With DFT (r2SCAN), we obtain for Pd5In4 (P-3m1, No. 164) an E_form of -0.53 eV atom⁻¹.

Calculations on CdInGaTe4 (I-4) with hybrid DFT (HSE06) yield a calculated direct band gap of 1.33 eV and a crystal density of 5.59 g/cm³.

Calculations on BaAgF4 (I4/mcm, No. 140) with DFT (r2SCAN) yield a calculated VBM–CBM gap of 1.33 eV.

Calculations on K2CoO3 (Cmcm) with r2SCAN+U+rVV10 yield a maximum on-site magnetic moment of 2.84 Bohr magnetons, a net magnetization of 0.00 T and a ferromagnetic stabilization energy relative to the lowest competing magnetic order of -332.2 meV per magnetic atom.

With DFT (r2SCAN), we obtain for LiEu2CuSb2 (P-3m1, No. 164) a net magnetization of 2.33 μB/atom.

With r2SCAN+U+rVV10, we obtain for titanium trichloride (C2/c, No. 15) a maximum on-site magnetic moment of 0.85 Bohr magnetons, a net magnetization of 0.13 T and a ferromagnetic stabilization energy relative to the lowest competing magnetic order of 4 meV per magnetic atom.

With r2SCAN+D4, we obtain for Hf3NbTe2 (P4mm) an E_form of -0.54 eV atom⁻¹.

With DFT (PBE), we obtain for ErV2Ga4 (I4/mmm) (remark: 4f levels left out) a calculated VBM–CBM gap of 0.00 eV.